compound; symmetry; method; result
Cu5NiRu2; #156; PET-OMat-S (machine-learned potential); "second-order elastic constant C44 54.70 GPa; Hill-averaged Poisson ratio 0.325; polycrystalline longitudinal sound velocity 5.258 km/s; transverse acoustic velocity vT in polycrystalline form 2.678 km/s; Debye temperature from elastic wave velocities 386.2 K"
PbAl2ZrO6; P-3m1; MACE-MPA-0 (machine-learned potential); "second-order elastic constant C44 84.90 GPa; Hill-averaged Poisson ratio 0.336; polycrystalline longitudinal sound velocity 5.808 km/s; transverse acoustic velocity vT in polycrystalline form 2.889 km/s; Debye temperature from elastic wave velocities 416.1 K"
RbMgIrCl6; P312; SevenNet-l3i5 (machine-learned potential); "second-order elastic constant C44 7.28 GPa; Hill-averaged Poisson ratio 0.325; polycrystalline longitudinal sound velocity 3.238 km/s; transverse acoustic velocity vT in polycrystalline form 1.649 km/s; Debye temperature from elastic wave velocities 179.6 K"
Co8In; #139; MACE-MPA-0 (machine-learned potential); "second-order elastic constant C44 111.4 GPa; Hill-averaged Poisson ratio 0.292; polycrystalline longitudinal sound velocity 5.565 km/s; transverse acoustic velocity vT in polycrystalline form 3.014 km/s; Debye temperature from elastic wave velocities 437.3 K"
Al5Co2IrNi2; #99; PET-OMat-S (machine-learned potential); "second-order elastic constant C44 122.3 GPa; Hill-averaged Poisson ratio 0.290; polycrystalline longitudinal sound velocity 6.141 km/s; transverse acoustic velocity vT in polycrystalline form 3.339 km/s; Debye temperature from elastic wave velocities 481.1 K"
GaRu4Y5; #123; PET-OMAD-S (machine-learned potential); "second-order elastic constant C44 35.06 GPa; Hill-averaged Poisson ratio 0.318; polycrystalline longitudinal sound velocity 4.411 km/s; transverse acoustic velocity vT in polycrystalline form 2.281 km/s; Debye temperature from elastic wave velocities 282.1 K"
MgPtZr2; #99; EAM (force field); "second-order elastic constant C44 64.35 GPa; Hill-averaged Poisson ratio 0.407; polycrystalline longitudinal sound velocity 4.134 km/s; transverse acoustic velocity vT in polycrystalline form 1.635 km/s; Debye temperature from elastic wave velocities 200.9 K"
Ge2Se2SnTe; #156; PET-MAD-S 1.6 (machine-learned potential); "second-order elastic constant C44 29.21 GPa; Hill-averaged Poisson ratio 0.222"
AgAu2Mg3Pt2; #166; MACE-MPA-0 (machine-learned potential); "second-order elastic constant C44 36.19 GPa; Γ-point frequency of the computational cell's topmost phonon branch 304.7 cm-1; mixing energy relative to PtAuAg2 and PtAuMg2 in the R-3m structure -31.91 meV/atom; Hill-averaged Poisson ratio 0.384; polycrystalline longitudinal sound velocity 3.369 km/s; transverse acoustic velocity vT in polycrystalline form 1.464 km/s"
Hf2Ir2La; #139; PET-OMAD-S (machine-learned potential); "second-order elastic constant C44 6.03 GPa; Hill-averaged Poisson ratio 0.422; polycrystalline longitudinal sound velocity 3.489 km/s; transverse acoustic velocity vT in polycrystalline form 1.283 km/s; Debye temperature from elastic wave velocities 154.9 K"
O6Ru2Sr; #162; r2SCAN; "second-order elastic constant C44 39.27 GPa; Hill-averaged Poisson ratio 0.330; polycrystalline longitudinal sound velocity 5.489 km/s; transverse acoustic velocity vT in polycrystalline form 2.765 km/s; Debye temperature from elastic wave velocities 386.2 K"
AgAlS4Zn2; #121; PET-OMat-S (machine-learned potential); "second-order elastic constant C44 35.71 GPa; Hill-averaged Poisson ratio 0.324; polycrystalline longitudinal sound velocity 5.125 km/s; transverse acoustic velocity vT in polycrystalline form 2.618 km/s; Debye temperature from elastic wave velocities 317.0 K"
AsBrSr2; #141; HSE06; "second-order elastic constant C44 16.31 GPa; Hill-averaged Poisson ratio 0.222; polycrystalline longitudinal sound velocity 3.650 km/s; transverse acoustic velocity vT in polycrystalline form 2.181 km/s; Debye temperature from elastic wave velocities 224.1 K"
AlCuMg2; #194; EAM (force field); "second-order elastic constant C44 22.08 GPa; Hill-averaged Poisson ratio 0.403; polycrystalline longitudinal sound velocity 5.065 km/s; transverse acoustic velocity vT in polycrystalline form 2.038 km/s; Debye temperature from elastic wave velocities 256.4 K"
AlAs2Hf6; #189; SevenNet-l3i5 (machine-learned potential); "second-order elastic constant C44 53.68 GPa; Hill-averaged Poisson ratio 0.375; polycrystalline longitudinal sound velocity 3.768 km/s; transverse acoustic velocity vT in polycrystalline form 1.687 km/s; Debye temperature from elastic wave velocities 209.3 K"
AgBaGe2Mg; #119; PET-OMAD-S (machine-learned potential); "second-order elastic constant C44 45.19 GPa; Hill-averaged Poisson ratio 0.227; polycrystalline longitudinal sound velocity 4.117 km/s; transverse acoustic velocity vT in polycrystalline form 2.447 km/s; Debye temperature from elastic wave velocities 284.1 K"
Ga2IrRuSr; #119; PET-OMat-S (machine-learned potential); "second-order elastic constant C44 16.70 GPa; Hill-averaged Poisson ratio 0.339; polycrystalline longitudinal sound velocity 3.377 km/s; transverse acoustic velocity vT in polycrystalline form 1.665 km/s; Debye temperature from elastic wave velocities 206.1 K"
MgHf2Zr; P4mm; PET-OMAD-S (machine-learned potential); "second-order elastic constant C44 54.52 GPa; Hill-averaged Poisson ratio 0.297; polycrystalline longitudinal sound velocity 3.718 km/s; transverse acoustic velocity vT in polycrystalline form 1.998 km/s; Debye temperature from elastic wave velocities 237.5 K"
AlGa2La4; #166; SevenNet-l3i5 (machine-learned potential); "second-order elastic constant C44 11.28 GPa; Hill-averaged Poisson ratio 0.369; polycrystalline longitudinal sound velocity 2.994 km/s; transverse acoustic velocity vT in polycrystalline form 1.362 km/s; Debye temperature from elastic wave velocities 146.3 K"
Mo3Ru4W; #187; PET-OMAD-S (machine-learned potential); "second-order elastic constant C44 101.6 GPa; Hill-averaged Poisson ratio 0.361; polycrystalline longitudinal sound velocity 5.867 km/s; transverse acoustic velocity vT in polycrystalline form 2.734 km/s; Debye temperature from elastic wave velocities 377.2 K"
Mo4Nb3W2; #164; PET-MAD-S 1.6 (machine-learned potential); "second-order elastic constant C44 80.13 GPa; Hill-averaged Poisson ratio 0.300; polycrystalline longitudinal sound velocity 4.908 km/s; transverse acoustic velocity vT in polycrystalline form 2.625 km/s; Debye temperature from elastic wave velocities 343.0 K"
Ru3W; #139; MACE-MPA-0 (machine-learned potential); "second-order elastic constant C44 188.7 GPa; Hill-averaged Poisson ratio 0.291; polycrystalline longitudinal sound velocity 6.125 km/s; transverse acoustic velocity vT in polycrystalline form 3.323 km/s; Debye temperature from elastic wave velocities 452.8 K"
FePd4; I4/m; MACE-MPA-0 (machine-learned potential); "second-order elastic constant C44 94.99 GPa; Γ-point frequency of the computational cell's topmost phonon branch 194.6 cm-1; Hill-averaged Poisson ratio 0.343; polycrystalline longitudinal sound velocity 4.769 km/s; transverse acoustic velocity vT in polycrystalline form 2.332 km/s; Debye temperature from elastic wave velocities 317.0 K"
MgCdSe2; I-42d; MACE-MPA-0 (machine-learned potential); "second-order elastic constant C44 22.52 GPa; Hill-averaged Poisson ratio 0.338; polycrystalline longitudinal sound velocity 3.824 km/s; transverse acoustic velocity vT in polycrystalline form 1.893 km/s; Debye temperature from elastic wave velocities 206.9 K"
HgS2Zr; #166; PET-MAD-S 1.6 (machine-learned potential); "second-order elastic constant C44 2.11 GPa; Hill-averaged Poisson ratio 0.217"
Mg2Rh2Si; #127; PET-OMat-S (machine-learned potential); "second-order elastic constant C44 39.96 GPa; Hill-averaged Poisson ratio 0.340; polycrystalline longitudinal sound velocity 5.461 km/s; transverse acoustic velocity vT in polycrystalline form 2.688 km/s; Debye temperature from elastic wave velocities 354.6 K"
Ba3NbFe2O9; P-3m1; CHGNet 0.3.0 (machine-learned potential); "second-order elastic constant C44 44.96 GPa; Hill-averaged Poisson ratio 0.314"
Au2In3; P63/mmc; PET-OMAD-S (machine-learned potential); "second-order elastic constant C44 22.06 GPa; Hill-averaged Poisson ratio 0.406; polycrystalline longitudinal sound velocity 2.907 km/s; transverse acoustic velocity vT in polycrystalline form 1.157 km/s; Debye temperature from elastic wave velocities 137.5 K"
Ag4BaZn; #187; MACE-MPA-0 (machine-learned potential); "second-order elastic constant C44 18.60 GPa; Hill-averaged Poisson ratio 0.338; polycrystalline longitudinal sound velocity 3.064 km/s; transverse acoustic velocity vT in polycrystalline form 1.517 km/s; Debye temperature from elastic wave velocities 177.7 K"
Hf3ZrFe4; P4/mmm; MACE-MPA-0 (machine-learned potential); "second-order elastic constant C44 65.24 GPa; Hill-averaged Poisson ratio 0.274; polycrystalline longitudinal sound velocity 4.655 km/s; transverse acoustic velocity vT in polycrystalline form 2.596 km/s; Debye temperature from elastic wave velocities 344.8 K"
Co5Pd3; R3m; MEAM (force field); "second-order elastic constant C44 79.92 GPa; Hill-averaged Poisson ratio 0.336; polycrystalline longitudinal sound velocity 5.768 km/s; transverse acoustic velocity vT in polycrystalline form 2.865 km/s; Debye temperature from elastic wave velocities 411.0 K"
SiTi8; #139; PET-OMat-S (machine-learned potential); "second-order elastic constant C44 51.50 GPa; Hill-averaged Poisson ratio 0.360; polycrystalline longitudinal sound velocity 5.934 km/s; transverse acoustic velocity vT in polycrystalline form 2.771 km/s; Debye temperature from elastic wave velocities 364.4 K"